DFT results

Within rev-vdW-DF2, 2-atom Pt nucleus on H-terminated Si(111) (1 H per top Si) (most stable isomer identified, with any surface reaction) (remark: the same calculation in r2SCAN+rVV10 missed its lab check; it reacts with the surface, and a lower structure may well be missing) is found to have a binding energy per atom against isolated adatoms (positive if bound) of 0.29 eV and an energy per atom relative to the bulk metal of 1.13 eV. a 2-atom Ag cluster on bare GaN(10-10) (lowest form found, unreacted with the surface) was studied in HSE06+D3(BJ)//r²SCAN+rVV10 (remark: the same calculation in r2SCAN+rVV10 missed its lab check), where its binding energy per atom against isolated adatoms (positive if bound) equals 0.53 eV, its energy to detach one atom as an isolated adatom equals 1.06 eV and its binding energy per atom against free atoms (positive if bound) equals 2.05 eV. In_6 on hydroxylated α-Al2O3(0001) (15.3 bridging OH nm⁻²) (minimum-energy configuration found, non-reacted with the surface) was studied in HSE06+D3(BJ)//r²SCAN+rVV10 (remark: the same calculation in r2SCAN+rVV10 missed its lab check; the flat form isn't level), where its binding energy per atom against isolated adatoms (positive if bound) equals 0.73 eV, its binding energy per atom against free atoms (positive if bound) equals 1.83 eV and its energy to split into adsorbed clusters of 4 and 2 atoms equals 1.31 eV. Within r²SCAN+rVV10, a 5-atom indium nucleus on the clean MgO(100) surface (minimum-energy configuration found, non-reacted with the surface) (remark: this method missed its lab check) is found to have a binding energy per atom against isolated adatoms (positive if bound) of 1.04 eV, an energy to detach one atom as an isolated adatom of 0.86 eV, a binding energy per atom against free atoms (positive if bound) of 1.93 eV and an energy to split into adsorbed clusters of 3 and 2 atoms of 1.61 eV. Within r²SCAN+rVV10, 6-atom tantalum cluster on the (111) surface of aluminum (minimum-energy configuration found, non-reacted with the surface) (remark: this method missed its lab check; a larger cell may hold a lower, longer shape; rests on an intact structure that is metastable against reacting with the surface) is found to have a binding energy per atom against isolated adatoms (positive if bound) of 2.07 eV, an energy to detach one atom as an isolated adatom of 2.49 eV, an energy per atom relative to the bulk metal of 1.94 eV, a binding energy per atom against free atoms (positive if bound) of 6.37 eV and an energy to split into adsorbed clusters of 3 and 3 atoms of 1.49 eV. a 2-atom tantalum nucleus on the clean GaAs(110) surface (most stable isomer identified, with any surface reaction) was studied in r²SCAN+rVV10 (remark: this method missed its lab check; may include a change of the surface itself; it reacts with the surface, and a lower structure may well be missing), where its binding energy per atom against isolated adatoms (positive if bound) equals 0.92 eV, its energy per atom relative to the bulk metal equals 2.07 eV and its binding energy per atom against free atoms (positive if bound) equals 6.24 eV. Rh_5/α-cristobalite SiO2(101), Cl coverage 4.9 per nm² (minimum-energy configuration found, non-reacted with the surface) was studied in rev-vdW-DF2 (remark: the same calculation in r2SCAN+rVV10 missed its lab check; may include a change of the surface itself; rests on an intact structure that is metastable against reacting with the surface; a cluster reacted with the surface in this method; the flat form isn't level), where its binding energy per atom against isolated adatoms (positive if bound) equals 1.77 eV, its energy to detach one atom as an isolated adatom equals 2.60 eV, its energy per atom relative to the bulk metal equals 2.69 eV, its binding energy per atom against free atoms (positive if bound) equals 3.43 eV and its energy to split into adsorbed clusters of 3 and 2 atoms equals 4.75 eV. 3-atom manganese cluster on the (0001) surface of ruthenium (minimum-energy configuration found, non-reacted with the surface) was studied in DFT-PBEsol (remark: the same calculation in r2SCAN+rVV10 missed its lab check), where its binding energy per atom against isolated adatoms (positive if bound) equals 0.15 eV, its energy to detach one atom as an isolated adatom equals 0.35 eV and its binding energy per atom against free atoms (positive if bound) equals 4.13 eV. Within DFT-PBEsol, a 3-atom manganese nucleus on the graphene surface (minimum-energy configuration found, non-reacted with the surface) (remark: the same calculation in r2SCAN+rVV10 missed its lab check; a cluster changed between flat and heaped in this method; its magnetic state differs between methods; the flat form isn't level) is found to have a binding energy per atom against isolated adatoms (positive if bound) of 1.22 eV, an energy to detach one atom as an isolated adatom of 2.31 eV and a binding energy per atom against free atoms (positive if bound) of 1.70 eV. Within RPBE, a 6-atom Cu cluster on TiN(111), with a full layer of NH in the places of the next N (lowest form found, unreacted with the surface) (remark: the same calculation in r2SCAN+rVV10 missed its lab check; an idealized termination) is found to have a binding energy per atom against isolated adatoms (positive if bound) of 0.68 eV, an energy to detach one atom as an isolated adatom of 0.59 eV, an energy per atom relative to the bulk metal of 1.34 eV, a binding energy per atom against free atoms (positive if bound) of 1.70 eV, an energy to split into adsorbed clusters of 4 and 2 atoms of 1.55 eV and an energy to split into adsorbed clusters of 3 and 3 atoms of 0.72 eV. Pd_6 on single-layer MoS2 (minimum-energy configuration found, non-reacted with the surface) was studied in rev-vdW-DF2 (remark: the same calculation in r2SCAN+rVV10 missed its lab check), where its binding energy per atom against isolated adatoms (positive if bound) equals 0.29 eV, its energy to detach one atom as an isolated adatom equals 0.47 eV, its energy per atom relative to the bulk metal equals 1.40 eV, its binding energy per atom against free atoms (positive if bound) equals 2.63 eV, its energy to split into adsorbed clusters of 4 and 2 atoms equals 0.78 eV and its energy to split into adsorbed clusters of 3 and 3 atoms equals 0.77 eV. Within r²SCAN+rVV10, a 2-atom Ag cluster on monolayer WSe2 (lowest form found, unreacted with the surface) (remark: this method missed its lab check) is found to have a binding energy per atom against isolated adatoms (positive if bound) of 0.60 eV, an energy to detach one atom as an isolated adatom of 1.19 eV, an energy per atom relative to the bulk metal of 1.87 eV and a binding energy per atom against free atoms (positive if bound) of 1.30 eV. Ir_2/ZnO(10-10) (wurtzite, bare surface) (minimum-energy configuration found, non-reacted with the surface) was studied in HSE06+D3(BJ)//r²SCAN+rVV10 (remark: the same calculation in r2SCAN+rVV10 missed its lab check; rests on an intact structure that is metastable against reacting with the surface), where its binding energy per atom against isolated adatoms (positive if bound) equals 1.16 eV, its energy to detach one atom as an isolated adatom equals 2.32 eV and its binding energy per atom against free atoms (positive if bound) equals 3.66 eV. Within DFT-PBEsol, Ta4 adsorbed on single-layer 1T-HfS2 (minimum-energy configuration found, non-reacted with the surface) (remark: the same calculation in r2SCAN+rVV10 missed its lab check; rests on an intact structure that is metastable against reacting with the surface) is found to have a binding energy per atom against isolated adatoms (positive if bound) of 0.21 eV, an energy per atom relative to the bulk metal of 2.38 eV, a binding energy per atom against free atoms (positive if bound) of 6.56 eV and an energy to split into adsorbed clusters of 2 and 2 atoms of 2.96 eV. Au_5/θ-TaN(0001):NH (1 ML, on the next N sites) (minimum-energy configuration found, non-reacted with the surface) was studied in r²SCAN+rVV10 (remark: this method missed its lab check; a larger cell may hold a lower, longer shape; the program warned about an electronic state; the slab's magnetism may be an artefact; an idealized termination), where its binding energy per atom against isolated adatoms (positive if bound) equals 1.04 eV, its energy to detach one atom as an isolated adatom equals 1.35 eV, its energy per atom relative to the bulk metal equals 1.47 eV, its binding energy per atom against free atoms (positive if bound) equals 2.35 eV and its energy to split into adsorbed clusters of 3 and 2 atoms equals 1.32 eV. Within DFT-PBEsol, a 4-atom Ru cluster on bare monoclinic HfO2(-111) (lowest form found, unreacted with the surface) (remark: the same calculation in r2SCAN+rVV10 missed its lab check; rests on an intact structure that is metastable against reacting with the surface) is found to have a binding energy per atom against isolated adatoms (positive if bound) of 1.47 eV and an energy to detach one atom as an isolated adatom of 2.28 eV. Within DFT-PBEsol, 6-atom cobalt cluster on the (0001) surface of titanium (minimum-energy configuration found, non-reacted with the surface) (remark: the same calculation in r2SCAN+rVV10 missed its lab check; includes a change of the slab's own moment; a larger cell may hold a lower, longer shape; the program warned about an electronic state; the slab's magnetism may be an artefact; its magnetic state differs between methods) is found to have a binding energy per atom against isolated adatoms (positive if bound) of 0.07 eV and an energy to detach one atom as an isolated adatom of 0.11 eV. Within RPBE, 5-atom iridium cluster on the (111) surface of rhodium (minimum-energy configuration found, non-reacted with the surface) (remark: the same calculation in r2SCAN+rVV10 missed its lab check) is found to have a binding energy per atom against isolated adatoms (positive if bound) of 0.94 eV, an energy to detach one atom as an isolated adatom of 1.45 eV, an energy per atom relative to the bulk metal of 1.15 eV, a binding energy per atom against free atoms (positive if bound) of 5.38 eV and an energy to split into adsorbed clusters of 3 and 2 atoms of 1.67 eV. a 3-atom Sn cluster on Cu(111) (lowest form found, unreacted with the surface) was studied in DFT-PBEsol (remark: the same calculation in r2SCAN+rVV10 missed its lab check), where its binding energy per atom against isolated adatoms (positive if bound) equals 0.30 eV and its energy to detach one atom as an isolated adatom equals 0.53 eV. Within r²SCAN+rVV10, Ru_2 on single-layer MoSe2 (minimum-energy configuration found, non-reacted with the surface) (remark: this method missed its lab check; rests on an intact structure that is metastable against reacting with the surface; the flat form isn't level) is found to have a binding energy per atom against isolated adatoms (positive if bound) of 0.27 eV, an energy to detach one atom as an isolated adatom of 0.54 eV, an energy per atom relative to the bulk metal of 3.95 eV and a binding energy per atom against free atoms (positive if bound) of 2.73 eV. a 3-atom iridium nucleus on the clean IrO2(110) surface (minimum-energy configuration found, non-reacted with the surface) was studied in r²SCAN+rVV10 (remark: this method missed its lab check; may include a change of the surface itself; the thin slab distorts), where its binding energy per atom against isolated adatoms (positive if bound) equals 1.17 eV and its energy to detach one atom as an isolated adatom equals 1.54 eV. 6-atom molybdenum cluster on the (111) surface of silver (minimum-energy configuration found, non-reacted with the surface) was studied in DFT-PBEsol (remark: the same calculation in r2SCAN+rVV10 missed its lab check; rests on an intact structure that is metastable against reacting with the surface), where its binding energy per atom against isolated adatoms (positive if bound) equals 2.60 eV, its energy to detach one atom as an isolated adatom equals 3.30 eV, its energy per atom relative to the bulk metal equals 2.28 eV, its binding energy per atom against free atoms (positive if bound) equals 4.84 eV, its energy to split into adsorbed clusters of 4 and 2 atoms equals 2.38 eV and its energy to split into adsorbed clusters of 3 and 3 atoms equals 2.47 eV. 6-atom Ni nanocluster on adsorbate-free beta-Mo2N(001) (minimum-energy configuration found, non-reacted with the surface) was studied in r²SCAN+rVV10 (remark: this method missed its lab check; the slab's magnetism may be an artefact), where its binding energy per atom against isolated adatoms (positive if bound) equals 0.17 eV, its energy to detach one atom as an isolated adatom equals 0.17 eV, its energy per atom relative to the bulk metal equals 0.62 eV, its binding energy per atom against free atoms (positive if bound) equals 4.23 eV and its energy to split into adsorbed clusters of 4 and 2 atoms equals 0.40 eV. Within rev-vdW-DF2, W_3 supported on non-terminated Ge(100) with a p(2×2) buckled-dimer structure (most stable isomer identified, with any surface reaction) (remark: the same calculation in r2SCAN+rVV10 missed its lab check; may include a change of the surface itself; an atom lies within the surface; it reacts with the surface, and a lower structure may well be missing) is found to have a binding energy per atom against isolated adatoms (positive if bound) of 1.00 eV, an energy per atom relative to the bulk metal of 1.63 eV and a binding energy per atom against free atoms (positive if bound) of 7.10 eV.